First-principles data

Task: estimate the DFT (r2SCAN) result for an In atom (bonded to 6 O; to 5 O without the defect; 2.69 Å from the defect) at an O vacancy holding two H (charge +2; as one H on metal and a hydroxyl; the missing O was bonded to 3 In and 1 Zn; nearest metals In at 2.1 Å, In at 2.1 Å, In at 2.6 Å, Zn at 2.9 Å and In at 3.2 Å) in amorphous In-Zn oxide (In:Zn = 2:1) (remark: such values missed their lab check, which had only other elements; a learned potential made the glass).
Answer: indium-115 quadrupolar coupling C_Q 289 MHz and electric field gradient asymmetry parameter 0.37

Q: What does DFT (r2SCAN) give for an In atom (bonded to 5 O; 3.97 Å from the defect) at an O vacancy (charge 0; the missing O was bonded to 4 In; nearest metals In at 1.8 Å, In at 1.9 Å, In at 2.2 Å, In at 2.9 Å and In at 3.5 Å) in amorphous In2O3 (remark: such values missed their lab check, which had only other elements; a learned potential made the glass; it may ionize in a larger cell; the sign means little, as η is near 1)?
A: The indium-115 quadrupolar coupling C_Q is 113 MHz and the electric field gradient asymmetry parameter is 0.98.